Calculated properties

Task: estimate the r²SCAN result for ordered Sn$_{0.25}$Si$_{0.75}$ (P-4m2) (+0.75% biaxial strain in the (001) plane).
Answer: lattice constant a 4.063 Å, lattice constant c 5.720 Å, density 3.570 g/cm³, mean distance to the nearest neighbour 2.446 Å, shortest distance from Si to its first shell of neighbours 2.406 Å and longest distance from Si to its first shell of neighbours 2.568 Å

Q: What does PBEsol give for TiSb$_{2}$ (I4/mcm) (+1.5% biaxial strain in the (001) plane)?
A: The lattice constant a is 6.734 Å, the lattice constant c is 5.644 Å, the density is 7.561 g/cm³, the mean distance to the nearest neighbour is 2.881 Å, the shortest distance from Sb to its first shell of neighbours is 2.910 Å and the longest distance from Sb to its first shell of neighbours is 2.918 Å.
Experiment gives unstrained TiSb2 (C16, I4/mcm) a = 6.654, c = 5.806 Å.

Q: What does PBEsol give for MgHgS2 (P-4m2)?
A: The lattice constant a is 4.112 Å, the lattice constant c is 5.651 Å, the density is 5.022 g/cm³, the mean distance to the nearest neighbour is 2.472 Å, the shortest distance from S to its first shell of neighbours is 2.447 Å and the longest distance from S to its first shell of neighbours is 2.544 Å.

Task: estimate the PBEsol result for zinc-blende BAs.
Answer: lattice constant a 4.768 Å, density 5.252 g/cm³, mean distance to the nearest neighbour 2.065 Å, shortest distance from B to its first shell of neighbours 2.065 Å and longest distance from B to its first shell of neighbours 2.065 Å
As measured, it has a = 4.777 Å (cubic, 298 K) and a density of 5.22 g/cm³ (zincblende, 300 K).

Task: estimate the PBEsol result for β-LiAl (Fd-3m).
Answer: lattice constant a 6.320 Å, density 1.785 g/cm³, mean distance to the nearest neighbour 2.736 Å and mean distance from Al to its 8 nearest neighbours 2.736 Å
When it is measured, a = 6.37 Å (δ, cubic) and the density is 1.725 g/cm³ (δ, cubic).

Task: estimate the PBEsol result for AgAl$_{3}$ (Pm-3m).
Answer: lattice constant a 4.034 Å, density 4.776 g/cm³ and mean distance to the nearest neighbour 2.852 Å

Q: What does PBEsol give for RuRhAl$_{2}$ (P4/mmm)?
A: The lattice constant a is 4.194 Å, the lattice constant c is 2.983 Å, the density is 8.164 g/cm³ and the mean distance to the nearest neighbour is 2.573 Å.

Q: What does PBEsol give for rhombohedral KNbO$_{3}$ (R3m) (at 2 GPa)?
A: The lattice constant a is 5.631 Å, the lattice constant c is 6.911 Å, the density is 4.725 g/cm³, the mean distance to the nearest neighbour is 2.074 Å, the shortest distance from K to its first shell of neighbours is 2.747 Å and the longest distance from K to its first shell of neighbours is 2.893 Å.
In experiments on KNbO3 (Amm2) at ambient pressure, the density is 4.64 g/cm³ (298 K).